DFT results

GGA-PBEsol predicts that the (110) surface plane of Al2GeSe (I-42d) (film 4.1 angstroms in thickness) has a calculated band gap of 1.3 eV.